We ran ωB97M-V//r2SCAN+rVV10 on the reaction O-H* + O-TiI3* → (O)2TiI2* + HI (later ligand exchange; following O-H* + TiI4 → O-TiI3* + HI; the grafted Ti is bonded to one O and one OH of the surface) on amorphous SiO<sub>2</sub> surface with an OH density of 4.1 nm⁻² (1.45 nm² slab cell) (remark: r2SCAN+rVV10 missed its lab check on barriers; one patch of a glass that a learned potential made) and found that its forward reaction barrier, E<sub>a</sub>,fwd is 0.61 eV and its E<sub>a</sub>,rev (from adsorbed products) is 0.47 eV.

When the reaction O-H* + B(OEt)3 → O-B(OEt)2* + EtOH (first ligand exchange) on hydroxylated α-Al<sub>2</sub>O<sub>3</sub>(0001) slab carrying 15.3 bridging OH groups per square nanometre (periodic cell with a 1.37 nm² cross section) is calculated with HSE06-D3(BJ)//r2SCAN+rVV10 (remark: r2SCAN+rVV10 missed its lab check on barriers), the energy barrier relative to the adsorbed reactants is 0.59 eV, the ΔE<sub>TS</sub> (vs. separated reactants) is -0.46 eV, the activation barrier for the reverse reaction, starting from the adsorbed products is 0.64 eV and the maximum rise in energy from any state to a later one on the full reaction and desorption profile is 0.81 eV.

When the reaction C2H2(g) → C2H2* (addition to dangling bonds; one C atom bonds to each site) at the two atoms of one dimer (bare Ge and bare Ge) on otherwise Cl-covered Ge(001)-2×1 (2.56 nm² cell) is calculated with HSE06-D3(BJ)//r2SCAN+rVV10 with a ωB97M-V cluster correction (remark: r2SCAN+rVV10 missed its lab check on barriers), the activation barrier relative to the adsorbed state is 0.55 eV, the energy of the transition state above the separated reactants is -0.33 eV and the reverse barrier height E<sub>b</sub>,rev is 1.80 eV.

When the etch step F2(g) → F (on a further Ge and a further Ge) + F (on the site's neighbour Ge), with the surface's Ge-Ge parted (the first reaction of F2 near the Si-Ge back bond of (*Ge)(*GeF)(*Si)SiF) on fluorine-passivated Si<sub>0.5</sub>Ge<sub>0.5</sub>(100)-2×1 surface with a single F bonded to every dimer atom (near the site: one Ge that starts bonded to Si at 2.39, Ge at 2.44, Ge at 2.44 and Ge at 2.45 Å, 1.22 nm² cell) is calculated with RPBE//r2SCAN+rVV10 (remark: r2SCAN+rVV10 missed its lab check on barriers; another bond may react more easily; one random arrangement of the alloy), the activation barrier relative to the adsorbed reactants is 0.07 eV, the ΔE<sub>TS</sub> vs. isolated reactants is 0.22 eV, the back-reaction barrier is 4.16 eV and the effective activation energy E<sub>a</sub>,eff (greatest rise from any state to any later state) is 0.22 eV.

We ran rev-vdW-DF2//r2SCAN+rVV10 on the etch step (*Si)2(*SiCl)SiCl + Cl(g) → (*Si)2SiCl2 + *SiCl• (Cl• breaking the Si-Si dimer bond; biaxially strained by -2%) on Si(100)-(2×1), with one Cl on each dimer atom (1.14 nm² cell) (remark: r2SCAN+rVV10 missed its lab check on barriers; a barrierless path may exist; its electronic state is in doubt; semilocal DFT tends to lower or remove radicals' barriers; the saddle may be that of another motion) and found that its energy barrier referenced to an intermediate is 0.14 eV and its max_(i<j) (E<sub>j</sub> − E<sub>i</sub>) along the reaction path is 0.14 eV.

When the etch step SF6(g) → 2 F (each on 1 In) + SF4 (near the surface, with no covalent bond to it) (SF6 breaking its S-F bond) on clean InP(110) slab (lateral cell area of 1.47 nm²) is calculated with RPBE//r2SCAN+rVV10 (remark: not checked against measurements; a spin crossing wasn't calculated), the activation barrier relative to the adsorbed state is 0.59 eV, the ΔE<sub>TS</sub> (relative to the separated reactants) is 0.78 eV and the max_(i<j) (E<sub>j</sub> − E<sub>i</sub>) along the reaction path is 0.78 eV.

When the reaction SiH4(g) + H* → SiH3* + H2(g) (exchange with a surface group; the molecule's Si atom gives one of its own H atoms to the leaving group, and takes the surface's) at a surface Si atom on 3C-SiC(001) 2×1 covered by H (1.52 nm² slab cell) is calculated with RPBE//r2SCAN+rVV10 (remark: not checked against measurements), the activation barrier relative to the adsorbed state is 2.26 eV, the energy of the transition state above the separated reactants is 2.37 eV, the E<sub>a</sub>,rev (from adsorbed products) is 2.00 eV and the maximum uphill energy along the full pathway through desorption, from any state to any later one is 2.37 eV.

We ran RPBE//r2SCAN+rVV10 on the reaction O-InMe(dmp)* + H2O → O-In(OH)(dmp)* + CH4 (co-reactant's ligand exchange; following O-H* + InMe2(dmp) → O-InMe(dmp)* + CH4; the grafted In is bonded to two OH of the surface; dmp = 3-dimethylaminopropyl) on hydroxylated β-Ga<sub>2</sub>O<sub>3</sub>(010) surface (5.8 terminal OH nm⁻², 5.8 bridging OH nm⁻²) (1.37 nm² slab cell) (remark: r2SCAN+rVV10 missed its lab check on barriers; a higher saddle may lie on the way; the barrier may be largely the molecule's release from another site) and found that its activation barrier relative to the adsorbed state is 1.49 eV, its energy of the transition state above the separated reactants is 1.39 eV and its E<sub>a</sub>,rev (from adsorbed products) is 1.82 eV.

We ran rev-vdW-DF2//r2SCAN+rVV10 on the ligand transfer F* + B(CH3)3 → CH3* + BF(CH3)2, which hands CH3 to a top Zr atom (originally bonded to 5 F and 3 O) on fluorine-terminated m-ZrO<sub>2</sub>(-111) with a F surface density of 18.0 nm⁻² (lateral cell area of 1.33 nm²) (remark: r2SCAN+rVV10 missed its lab check on barriers; the starting site has a lower form; the surface is metastable, as it has a lower form) and found that its activation barrier relative to the adsorbed state is 1.28 eV, its ΔE<sub>TS</sub> (relative to the separated reactants) is 0.97 eV, its reverse activation barrier relative to the adsorbed products is 0.31 eV and its effective activation energy E<sub>a</sub>,eff (largest uphill climb from any state to a later one, desorption included) is 1.28 eV.

We ran rev-vdW-DF2//r2SCAN+rVV10 on the reaction O-H* + VO(OiPr)3 → O-VO(OiPr)2* + iPrOH (first ligand exchange) on m-HfO<sub>2</sub>(-111) surface with mixed hydroxylation, 2.3 bridging and 2.3 terminal OH per nm² (1.31 nm² slab cell) (remark: r2SCAN+rVV10 missed its lab check on barriers) and found that its activation barrier relative to the adsorbed state is 0.39 eV and its energy of the transition state above the separated reactants is -1.73 eV.

We ran ωB97M-V//r2SCAN+rVV10 on the reaction O-H* + AlMe2(OiPr) → O-AlMe(OiPr)* + CH4 (first ligand exchange) on hydroxylated anatase TiO<sub>2</sub>(001) with 4.7×10¹⁴ cm⁻² terminal OH groups (1.28 nm² slab cell) (remark: r2SCAN+rVV10 missed its lab check on barriers; a barrierless path may exist) and found that its activation barrier relative to the adsorbed state is 0.92 eV, its energy of the transition state above the separated reactants is -1.40 eV and its E<sub>a</sub>,rev (from adsorbed products) is 1.80 eV.

We ran HSE06-D3(BJ)//r2SCAN+rVV10 with a ωB97M-V cluster correction on the reaction H* + H* → H2(g) (recombinative desorption) at two top atoms that face each other across a trough (Ge-H and Sn-H) on H-covered Ge(110) (1.36 nm² cell) (remark: r2SCAN+rVV10 missed its lab check on barriers) and found that its forward reaction barrier, E<sub>a</sub>,fwd is 1.73 eV, its E<sub>a</sub>,rev (from adsorbed products) is 0.04 eV and its maximum uphill energy along the full pathway through desorption, from any state to any later one is 1.83 eV.